Simulation summary

PET-OMat-S (machine-learned potential) run on Mn3Pb [P63/mmc] finished: c44 = 69.19 GPa, polycrystalline Poisson's ratio ν (Hill average) = 0.330, polycrystalline longitudinal sound velocity = 4.788 km s⁻¹, v_t (polycrystal) = 2.411 km s⁻¹, elastic-constant Debye temperature T_D = 332.0 K
r2SCAN run on Zr2NbCN [C2] finished: ⟨d_NN⟩ (Nb site, 4-fold coordination) = 2.221 Å
PBEsol run on Y10ZnIn [No. 139] finished: mean atomic volume = 28.7 A^3/atom
r2SCAN run on ordered Ba2Zn2Si0.5Ge0.5Pb [No. 44] finished: ΔH_f = -0.51 eV/atom
PBEsol run on CoNi3Cu8 [P-3m1] finished: net magnetic moment μ = 0.21 μB/atom
PET-OMat-S+D3(BJ) (machine-learned potential) run on ordered In2Se2.5S0.5 [No. 8], -1.2% uniaxial strain along [010] finished: mean atomic volume = 24.9 A^3/atom
r2SCAN run on VCr3Se5S [No. 1] (remark: doubtful: the gap is so narrow that the bands may be inverted) finished: effective mass of electrons = 1.87 m_0
PBEsol+DMFT run on ordered CuCd0.5Zn0.5O2 [No. 121] finished: largest lasting magnetic moment of any d shell in the paramagnetic regime = 0.806 μ_B, maximum instantaneous local moment of a d shell = 0.926 μ_B
HSE06 run on LuNa2GaS4 [I-4] finished: calculated band gap E_g = 4.24 eV
PET-OMat-S (machine-learned potential) run on Ti2NP [No. 194] finished: c44 = 171.5 GPa, polycrystalline Poisson's ratio ν (Hill average) = 0.232, polycrystalline longitudinal sound velocity = 8.620 km s⁻¹, v_t (polycrystal) = 5.092 km s⁻¹, elastic-constant Debye temperature T_D = 728.4 K
MS-B86bl run on In3Al2N4As [R3m], -2% biaxial strain in the (10-10) plane finished: mean density of states in a window of roughly ±0.2 eV centred on E_F = 0.050 states/eV per atom
HISS run on Ni3Ag [No. 25] (remark: doubtful: the cell isn't fully relaxed) finished: net magnetic moment μ = 0.76 μB/atom
LDA run on Ag2Al2TeS3 [C2] finished: ΔH_f = -0.71 eV/atom
MACE-MPA-0 (machine-learned potential) run on NiAg5 [No. 65], +1.5% biaxial strain in the (001) plane finished: mean atomic volume = 17.0 A^3/atom
r2SCANh run on rhombohedral KNbO3 finished: calculated band gap E_g = 3.53 eV
r2SCAN run on ordered Sn0.4Si0.4Ge0.2 [No. 160] finished: mean atomic volume = 26.3 A^3/atom
PBEsol run on phase III KNO3, +1% biaxial strain in the (10-10) plane, other dimensions held finished: strain energy per atom = -0.069 meV atom⁻¹, mean biaxial stress (tension positive) = 0.374 GPa
BEEF-vdW run on MgCo3Mn6O16 [No. 156] (remark: not the ground state) finished: largest on-site spin moment = 2.715 μ_B, enthalpy of mixing ΔH_mix from the P63mc end members Mg2Mn3O8 and Co2Mn3O8 = -2.652 meV atom⁻¹
LDA run on FeIrRhGe [No. 216] (remark: doubtful: it includes the strain energy of another functional's geometry) finished: ΔH_f = -0.11 eV/atom
rVV10 run on ordered Zr3Se0.5S1.5 [No. 38] finished: Voigt–Reuss–Hill shear modulus = 53.41 GPa, E_Hill = 131.6 GPa, maximum zone-centre vibrational frequency of the computational cell = 299.0 cm^-1, enthalpy of mixing ΔH_mix from the I4/mmm end members Zr3Se2 and Zr3S2 = 11.62 meV atom⁻¹, polycrystalline Poisson's ratio ν (Hill average) = 0.232, polycrystalline longitudinal sound velocity = 5.125 km s⁻¹
HSE06 run on D03 Cu3Al, +2% biaxial strain in the (111) plane, other dimensions held finished: lowest Γ-point phonon frequency excluding acoustic modes (imaginary reported as negative) = 134.7 cm^-1
LAK run on PtMn [Pm-3m] (remark: not the ground state) finished: net magnetic moment μ = 2.34 μB/atom
evGW@r2SCAN run on In2Al3GaAs4P2 [No. 8], at 2 GPa finished: calculated band gap E_g = 1.60 eV
SevenNet-0 (machine-learned potential) run on Pt2CuZn [No. 25] finished: lowest Γ-point phonon frequency excluding acoustic modes (imaginary reported as negative) = 19.03 cm^-1